Calculated properties

low quartz (O₂Si), Fᵢ–S_O, q = +1 by DFT (r2SCAN) (remark: such values missed their lab check) -> O 1s binding energy shift from the defect-free crystal in the initial-state approximation, for one atom 3.3 Å from the defect centre (lower value of 2 site types at this distance) 0.75 eV, O 1s BE(defective) − BE(pristine), initial state only, single atom, higher-valued of 2 kinds of site at 3.3 Å from the defect centre 1.26 eV, O 1s binding energy shift from the defect-free crystal in the initial-state approximation, for one atom 3.4 Å from the defect centre (lower value of 2 site types at this distance) 0.72 eV, O 1s BE(defective) − BE(pristine), initial state only, 2-atom mean for the higher-valued of 2 kinds of site at 3.4 Å from the defect centre 1.39 eV
monoclinic HfO2 [P21/c], Si on Hf's site next to Si on Hf's site, charge 0 by DFT (r2SCAN) (remark: such values missed their lab check) -> initial-state ΔBE(O 1s) vs. defect-free crystal (single atom at r = 3.1 Å from defect center) -0.43 eV, initial-state ΔBE(O 1s) vs. defect-free crystal (single atom at r = 3.3 Å from defect center) -0.70 eV, initial-state ΔBE(O 1s) vs. defect-free crystal (single atom at r = 3.5 Å from defect center) -0.85 eV, initial-state ΔBE(O 1s) vs. defect-free crystal (single atom at r = 3.6 Å from defect center) 0.25 eV, O 1s binding energy shift from the defect-free crystal in the initial-state approximation, for one atom 3.7 Å from the defect centre (lower value of 2 site types at this distance) -0.12 eV, O 1s BE(defective) − BE(pristine), initial state only, single atom, higher-valued of 2 kinds of site at 3.7 Å from the defect centre 0.59 eV
GaInO₄Zn [No. 10], Ir_Ga, Ga/Zn row ordering, q = +2 by DFT (r2SCAN) (remark: such values missed their lab check) -> initial-state ΔBE(O 1s) vs. defect-free crystal (single atom at r = 1.8 Å from defect center) 2.64 eV, mean initial-state O 1s binding energy shift of 2 atoms at 1.9 Å from the defect centre, relative to the pristine crystal 2.26 eV, initial-state ΔBE(O 1s) vs. defect-free crystal (single atom at r = 2.0 Å from defect center) 1.27 eV, initial-state ΔBE(O 1s) vs. defect-free crystal (single atom at r = 2.1 Å from defect center) 1.70 eV
bixbyite In2O3 [Ia-3], F on O's site next to Mg on In's site, charge 0, on the In site with 6 O at 2.18 Å by DFT (r2SCAN) (remark: such values missed their lab check) -> mean initial-state O 1s binding energy shift of 2 atoms at 2.2 Å from the defect centre, relative to the pristine crystal -0.29 eV, initial-state ΔBE(O 1s) vs. defect-free crystal (single atom at r = 2.4 Å from defect center) -0.47 eV, initial-state ΔBE(O 1s) vs. defect-free crystal (single atom at r = 2.5 Å from defect center) -0.47 eV, initial-state ΔBE(O 1s) vs. defect-free crystal (single atom at r = 3.1 Å from defect center) -0.49 eV, initial-state ΔBE(O 1s) vs. defect-free crystal (single atom at r = 3.3 Å from defect center) 0.11 eV, initial-state ΔBE(O 1s) vs. defect-free crystal (single atom at r = 3.4 Å from defect center) 0.29 eV
HfO₄Zr [No. 7], Va_Zr, polar o-phase, (001) planes stacked Hf/Zr/Hf/Zr, q = -2 by DFT (r2SCAN) (remark: such values missed their lab check) -> initial-state ΔBE(O 1s) vs. defect-free crystal (single atom at r = 1.7 Å from defect center) 0.96 eV, initial-state ΔBE(O 1s) vs. defect-free crystal (single atom at r = 2.1 Å from defect center) 1.76 eV, initial-state ΔBE(O 1s) vs. defect-free crystal (single atom at r = 2.3 Å from defect center) -1.08 eV, mean initial-state O 1s binding energy shift of 2 atoms at 2.4 Å from the defect centre, relative to the pristine crystal -0.95 eV, O 1s binding energy shift from the defect-free crystal in the initial-state approximation, for one atom 2.5 Å from the defect centre (lower value of 2 site types at this distance) -1.03 eV, O 1s BE(defective) − BE(pristine), initial state only, single atom, higher-valued of 2 kinds of site at 2.5 Å from the defect centre -0.90 eV